{"compound": "bare Mo(110)", "system": "reaction [C5H14NSi]* + Hf(NMe2)4 → NMe2* + [C5H14NSi]Hf(NMe2)3* (Hf(NMe2)4 = tetrakis(dimethylamido)hafnium) at a full inhibitor layer of (dimethylamino)trimethylsilane (bound by SiMe3(NMe2) → SiC5H14N* + ½ H2; 2.0 per nm²), 1.54 nm² cell, gas at 10 Pa", "method": "transition-state theory on r²SCAN+rVV10", "remark": "not checked against measurements; with estimated vibrations", "log10 of the net rate per site in s⁻¹, ignoring competing reactions (150 °C)": -26.3, "log10 of the net rate per site in s⁻¹, ignoring competing reactions (250 °C)": -22.5, "log10 of the net rate per site in s⁻¹, ignoring competing reactions (350 °C)": -19.8}
{"compound": "TS for the gas-phase reaction of CH₃CH₂OH with SiF(OSiH₃)₃ to give HF and Si(OSiH₃)₃(OCH₂CH₃)", "system": "singlet path; second reactant: a molecular model of a fluoride; surface modeled: silica", "method": "ωB97X-D3(BJ)", "Si-O distance (forming bond) [Å]": 1.77, "Si-O Mayer bond order (forming bond)": 0.81}
{"compound": "gas-phase reaction between B(CH₃)₃ and SiH₂ yielding the insertion product CH₃B(CH₃)SiH₂CH₃", "method": "PBE0-D3(BJ)//ωB97X-D3(BJ)", "reaction enthalpy at 298 K [kJ/mol]": -211.4}
{"compound": "monoclinic (P21/c) HfO2 with Y on 9.38% of the cation sites and P on 9.38% of the cation sites", "system": "stress-free, one quasi-random Hf26Y3P3O64 cell", "method": "DFT (LDA)", "mean static permittivity (at fixed strain)": 17.0, "lowest principal static permittivity (at fixed strain)": 14.9, "middle principal static permittivity (at fixed strain)": 15.9, "highest principal static permittivity (at fixed strain)": 20.2}
{"compound": "SiH₂Cl* → SiHCl* + H* step on the Si-terminated IrSi(011) slab (axes b < a < c)", "method": "r²SCAN+rVV10//rev-vdW-DF2", "remark": "not checked against measurements", "reaction energy (each species adsorbed separately) [eV]": -0.36}
{"compound": "a free-standing (110) film of 8 cation layers cut from polar orthorhombic (Pca21) HfO2", "system": "polar axis c, with 1 NH3 taken up on each face per 36 Å² cell", "method": "r²SCAN+rVV10", "remark": "not checked against measurements", "effective coordination number in cation layer 1 (counted from the surface, mean of both faces)": 5.9, "effective coordination number in cation layer 2 (counted from the surface, mean of both faces)": 6.55, "effective coordination number in cation layer 3 (counted from the surface, mean of both faces)": 6.8, "effective coordination number in cation layer 4 (counted from the surface, mean of both faces)": 6.8}
{"compound": "surface reaction CH₃C_ads → CH₂C_ads + H_ads on single-crystal Rh(111)", "method": "rev-vdW-DF2", "remark": "this method missed its lab check", "activation barrier from the adsorbed reactant [eV]": 0.87}
{"compound": "InGaZnO4", "space_group": "P2/m", "system": "Mg on Zn's site next to interstitial F, Ga and Zn ordered in rows, charge 0, spin 1/2, about C1 symmetry", "method": "PBEsol on HSE06 geometries", "remark": "a lower, rearranged state exists", "net spin on all the F atoms [electrons]": 0.04, "net spin on all the Ga atoms [electrons]": -0.01, "net spin on all the In atoms [electrons]": 0.00, "net spin on all the Mg atoms [electrons]": 0.00, "net spin on all the O atoms [electrons]": 0.93, "net spin on all the Zn atoms [electrons]": 0.03}
{"compound": "bare W(110)", "system": "reaction [S]* + Mo(C6H6)2 → [S]Mo(C6H6)* + C6H6 at a full inhibitor layer of butanethiol (bound by BuSH → C4H9* + S* + ½ H2; 2.7 per nm²), 1.48 nm² cell", "method": "r²SCAN+rVV10", "remark": "not checked against measurements; a structure isn't fully relaxed", "reaction energy (from the separated reactants to the separated products) [eV]": 1.27}
{"compound": "TiN", "space_group": "Fm-3m", "system": "B step (close-packed, with a triangular microfacet) on the N-ended (111) surface, unreconstructed, one layer high, from the vicinal (221) surface with terraces 8.6 Å wide, second lowest-energy edge termination in PBEsol at midway chemical potentials, whose least coordinated atom is N with 2 neighbours, with 0.33 more N atoms per period than the crystal and its terraces would have, for the N atom with 4 neighbours within 2.53 Å", "method": "DFT-PBEsol", "outward displacement from the bulk site (normal to the vicinal surface) [Å]": -0.19, "mean change in its bond lengths from the bulk [%]": -4.7}
{"compound": "gas-phase reaction Ru(EtCp)Et(CO)2 + NH3 → Ru(EtCp)(NH2)(CO)2 + C2H6", "method": "ωB97M(2)//PBE0-D3(BJ)", "remark": "not checked against measurements; the barrier from the reactants' complex may be much higher", "activation enthalpy at 298 K (one step, from separated reactants) [kJ/mol]": 250.4}
{"compound": "wurtzite Al₀.₆₇Sc₀.₃₃N(0001) film sandwiched between Ti-terminated TiN(111) electrodes under short-circuit conditions", "system": "8 cation planes thick, ordered alloy with zigzag chains of the rarer cation, at +1% biaxial strain, rock-salt TiN strained to fit the film, abrupt single-domain model", "method": "r²SCAN+rVV10", "remark": "not checked against measurements", "out-of-plane electric field in the film (negative if it opposes the polarization) [MV/cm]": 6.0}